Computed values

Task: estimate the ωB97M-V/SMD//B3LYP-D4 result for the intermediate species in Si–O bond rupture through attack of NH2O⁻ on Si(OSiH3)(OH)2-OSiH3 (a molecular model of SiO2) in aqueous medium (3 further explicit waters, etchant at 1 mol/L, associative path; at this point: adduct).
Answer: WBI(Si–O_leaving) 0.61, IAO atomic charge at the Si centre 1.84 e and leaving-oxygen IAO charge -1.01 e

Task: estimate the harmonic transition-state theory on r2SCAN+rVV10//rev-vdW-DF2 result for the reaction Zn(C2H5)2* → Zn(C2H5)* + C2H5* on Ru(0001) (remark: the same calculation in rev-vdW-DF2 missed its lab check on barriers; it probably has a faster way to split; no saddle was found on the path; a reactant or product has no intact minimum).
Answer: log10(k_rev/s⁻¹) at 300 °C, per site at unit coverages 3.4

Task: estimate the RPBE//rev-vdW-DF2 result for the reaction TiCpNCl2* → TiNCl2* + (Cp)* on N/Ti-terminated TiN(100).
Answer: Ea from the adsorbed reactant 2.30 eV

Q: What does HISS give for W on Hf's site in HfZrO4 (Pc) (net spin 0 μB at charge +2 and 1 μB at charge +1) (remark: this method missed its lab check)?
A: The (+2/+1) defect level above the top of the valence band is 3.41 eV and the (+2/+1) defect level below the bottom of the conduction band is 3.09 eV.

Task: estimate the PBEsol result for polar orthorhombic (Pca21) HfO2 with uncompensated vacancies on 1.56% of the O sites (stress-free, Hf32O63 cell, uniform polarization reversal with oxygen crossing the cation planes, through Pbcm) (remark: not checked against measurements).
Answer: ΔEsw (switching barrier) 158.8 meV per formula unit, ΔE between final and initial polarization states, E_final − E_initial, with dopants kept on their original sites 0.0 meV per formula unit and half the switched polarization along c 67.1 μC/cm²

Q: What does PBEsol ΔSCF on r2SCAN+rVV10 geometries give for an O atom (in C8H21HfN2O2; bonded to C and Hf) of the adsorbed product of the step O-Hf(NEtMe)3* + glycol → O-Hf(NEtMe)2(OCH2CH2OH)* + HNEtMe (earlier: Hf(NEtMe)4 binds at O-H and loses NEtMe as HNEtMe) on α-cristobalite SiO2(101) with 4.9 single silanols per nm² (coverage 0.61 per nm²) (remark: its lab check passed, but had no case like this; the product may have lower forms)?
A: The oxygen 1s ionisation energy referred to the adsorbate-free surface's vacuum level after calibration against a single measured line is 537.07 eV and the ΔEB(O 1s) relative to the substrate line is -0.88 eV.

Task: estimate the HSE06 result for Cd3Sc (P63/mmc) (cell and coordinates from the r²SCAN meta-GGA).
Answer: Sharvin conductance per unit area through the (0001) plane 0.537 ×10¹⁵ S/m², Sharvin conductance per unit area through the (10-10) plane 0.481 ×10¹⁵ S/m², Sharvin conductance per unit area through the (11-20) plane 0.490 ×10¹⁵ S/m² and Sharvin conductance per unit area through the (10-11) plane 0.526 ×10¹⁵ S/m²

Q: What does RPBE//r2SCAN+rVV10 give for the etch reaction ZnF2(s) + HBr(g) → ZnFBr(g) + HF(g) of bulk solid phase of ZnF2 (P42/mnm) (remark: only r2SCAN+rVV10 has a lab check's verdict)?
A: The ΔE_rxn per atom removed (overall reaction) is 0.48 eV.

Q: What does HISS give for Co_{i} in corundum (alumina) (N↑ − N↓ equivalent to 0 μB at q = -1 and 1 μB at q = -2)?
A: The mass-weighted displacement ΔQ between charge states -1 and -2 is 7.72 amu^½ Å and the peak atomic displacement for the -1/-2 charge-state pair is 0.84 Å.

Q: What does r2SCAN+rVV10 give for a 5-atom Al cluster on bare β-Si3N4(0001) (unreacted with the surface) (remark: this method missed its lab check; the surface is metastable, as it has a lower form)?
A: The energy of the heaped or upright form less the flat-lying form is 0.68 eV.

Task: estimate the r2SCAN result for an O atom (bonded to 2 Ga and 1 Zn; 3.66 Å from the defect) at interstitial H (charge -1; as a hydroxyl; nearest metals Zn at 2.4 Å, Ga at 2.5 Å, Ga at 2.7 Å, Zn at 2.9 Å and Zn at 2.9 Å) in amorphous InGaZnO4 (remark: not checked against measurements; a learned potential made the glass; it may ionize in a larger cell; metals trap two of the electrons, and in HSE06 such forms are almost never as stable as charge +1; without the cell's charged background, about 0.2 eV higher per unit of positive charge; with the core hole its sign may differ).
Answer: O 1s binding energy shift in the initial-state approximation, relative to the O mean in the pristine film 0.27 eV and O 1s BE shift (initial state only, same atom, defective minus pristine) 0.01 eV

Task: estimate the HSE06 result for S replacing one Se atom in an isolated Janus WSSe monolayer of 2H type (remark: not checked against measurements).
Answer: formation energy when neutral (from α-S and solid Se) -0.46 eV

Q: What does ωB97M-V/C-PCM//B3LYP-D4 give for splitting of Si(OSiH3)3–CH3 (a cluster mimicking low-k organosilica) at the Si–C bond by H3PO4 under aqueous conditions (3 extra explicit H2O, [etchant] = 1 M, associative alternative to the lowest pathway found) (remark: this method missed its lab check)?
A: The effective activation Gibbs energy at 25 °C (maximum rise above the lowest preceding minimum, reactants included) is 201.9 kJ mol⁻¹.

Q: What does r2SCAN+rVV10 give for an N atom (in C4H13NSi2; bonded to H and 2 Si, and to Rh of the surface) of reacted SiMe3(NHSiMe3) (split into C4H13NSi2 (on Rh) and 2 × CH3 (on Rh)) on clean Rh(111) surface (surface coverage 1.01 nm⁻²) (remark: other products may be lower)?
A: The nitrogen–hydrogen bond length is 1.02 Å, the min. N-Si bond distance is 1.78 Å, the largest bonded N–Si distance is 1.80 Å, the r(N_ads–Rh_surf) is 2.22 Å and the vertical offset Δz from the highest non-H atom of the pre-adsorption surface is 2.3 Å.

Q: What does r2SCAN+rVV10//rev-vdW-DF2 give for CFO adsorbed on Ir(211) (remark: the same calculation in rev-vdW-DF2 missed its lab check)?
A: The formation energy referenced to gas-phase H2O, CH4, HF and H2 is 0.97 eV.

Q: What does rev-vdW-DF2 give for the Co(CO)(NO)* fragmentation step giving Co(NO)* + CO* on a CoSi(100) slab with an Co/Si mixed termination?
A: The Co-C bond length in the transition state (breaking bond) is 3.05 Å, the ν_imag of the transition state (magnitude, slab frozen) is 95 1/cm, the net Bader charge of the adsorbate at the transition state is -0.38 e and the E_ZPE(TS) − E_ZPE(IS) is -0.02 eV.